Computed values

* IrAl (Pm-3m), Pt migration by the vacancy mechanism, on Ir's site, paired with a vacancy of Ir: r2SCAN (remark: not checked against measurements; the ideal crystal is unstable in this method) solute–vacancy binding energy (positive = attractive) 0.19 eV
* cubic Rh (Fm-3m, cubic), free-standing 2.96 nm thick (110) film, 22-atomic-layer film with current flowing along [1-10] at 300 K: r2SCAN (remark: not checked against measurements; magnetic here, unlike the bulk, perhaps spuriously; functionals differ widely on its moments) G$_{ball}$/W 68.0 G₀/nm, Sharvin conductance per unit cross section G$_{Sh}$/A 1.78 ×10¹⁵ S/m², specific ballistic conductance (G/A) divided by its bulk value 0.770, conductivity relative to bulk at the same constant relaxation time 0.650, relative contribution of the majority spin channel to the total ballistic conductance 55 %